formula; case; method; remark; result
gaseous Ni(NMe2); name: (dimethylamido)nickel; binary-encounter-Bethe (BEB) theory on Hartree-Fock orbitals with an ωB97M-V threshold; "not checked against measurements; its ionization threshold is unsure; Hartree-Fock's electronic state may differ from DFT's"; "peak total electron-impact ionisation cross-section 11.1 Å²; electron energy E_max at peak ionization cross section 75 eV"
amorphous In-Ga-Zn-O (In:Ga:Zn = 2:1:2); "Zn atom (bonded to 4 O; to 5 O without the defect; 3.00 Å from the defect) at an O vacancy holding one H (charge -1; as H on metal; the missing O was bonded to 1 In, 1 Ga and 1 Zn; nearest metals Ga at 1.8 Å, Zn at 2.0 Å, In at 2.5 Å, Zn at 3.0 Å and Zn at 3.3 Å)"; LAK on r2SCAN geometries; "such values missed their lab check; a learned potential made the glass; it may ionize in a larger cell; metals trap two of the electrons, and in HSE06 such forms are almost never as stable as charge +1; includes a lasting rearrangement of the glass; the sign means little, as η is near 1"; ⁶⁷Zn quadrupolar coupling constant C_Q -29.8 MHz
aqueous Si-O bond rupture in the Si(NH₂)(OH)₂-OSiH₃ cluster model of Si oxynitride with HF and H₃O⁺ as co-reactants; 3 additional explicit water molecules, 1 M preassociated etchant, alternative associative pathway, not the lowest path found; ωB97M-V/SMD//B3LYP-D4; this method missed its lab check; ΔG‡ at 25 °C (maximum rise in G from the reactants or any prior minimum) 53.5 kJ mol⁻¹
dissociative attachment process e + MoHF₄ → F + MoHF₃⁻ in the gas phase; -; PBE0-D3(BJ)//ωB97X-D3(BJ); not checked against measurements; thermochemical reaction threshold ΔE(0 K) 2.34 eV
elementary step Al(CH₃CH(CH₂)CH₃)3Cl* → Al(CH₃CH(CH₂)CH₃)2Cl* + CH₃CH(CH₂)CH₃* over the Al–Rh-terminated (110) surface of RhAl; -; r2SCAN+rVV10//rev-vdW-DF2; "this method puts whole depositions too far uphill; an adsorbate has partly split"; surface reaction energy ΔE, each adsorbate in its own cell -1.02 eV
Mo(100) slab, initially bare, with S surface coverage of 7.6 atoms per square nanometre; reaction H2S(g) → S(surface) + H2(g), periodic surface cell, 0.79 nm² in area; RPBE//r2SCAN+rVV10; "r2SCAN+rVV10 missed its lab check; r2SCAN+rVV10's magnetism here may be an artefact"; mean reaction energy between zero coverage and this coverage -2.39 eV
OH/H-terminated Si(100)-(2×1) (one of each per dimer, all OH on the same side of the dimer row); "C atom (in a molecule with no bond to the surface; bonded to H and 2 C; one of 5 alike) of intact adsorbed aniline, adsorption density 0.85 nm⁻²"; r2SCAN ΔSCF on r2SCAN+rVV10 geometries; not checked against measurements; "core-level C 1s binding-energy shift (relative to C bonded to H and 2 C in gaseous aniline, 1.39 and 1.40 Å from its heavy neighbours) -0.66 eV; initial-state part of the C 1s shift (relative to C bonded to H and 2 C in gaseous aniline, 1.39 and 1.40 Å from its heavy neighbours) 0.40 eV; final-state (screening) part of the C 1s shift (relative to C bonded to H and 2 C in gaseous aniline, 1.39 and 1.40 Å from its heavy neighbours) -1.06 eV"
antipolar Pbca phase of ZrO₂ with Al substituted on 6.25% of the cation sites and 1.56% of the O sites vacant for charge compensation; epitaxially strained to the (111) plane of the polar phase at +1% biaxial strain, in its own lowest-energy orientation, single Zr₃₀Al₂O₆₃ SQS; HSE06 on r2SCAN+rVV10 geometries; not checked against measurements; calculated band gap (counting any defect levels) 5.2 eV
the gas-phase dissociative electron attachment e⁻ + Zn(SH) → Zn + SH⁻; -; B2GP-PLYP-D3(BJ)//ωB97X-D3(BJ); not checked against measurements; thermochemical reaction threshold ΔE(0 K) -0.98 eV
gaseous MgHEt⁻; doublet, anion of: ethylhydridomagnesium; ωB97X-D3(BJ); the ion is at best metastable; "center-to-ligand Mg-H separation 1.788 Å; center-to-ligand Mg-C separation 2.157 Å; carbon–magnesium–hydrogen angle 124 deg"
one Mg atom replacing one Si atom 2.7 Å under the Si-terminated (011) face of IrSi; b < a < c setting; RPBE on rescaled rev-vdW-DF2 geometries; the same calculation in rev-vdW-DF2 missed its lab check on pure metals; energy to replace one silicon atom with magnesium using the elemental solids as reservoirs 1.21 eV
dissociative attachment process e + SnH₂(CF₃) → H + SnH(CF₃)⁻ in the gas phase; -; ωB97M-V//ωB97X-D3(BJ); not checked against measurements; thermochemical reaction threshold ΔE(0 K) 0.18 eV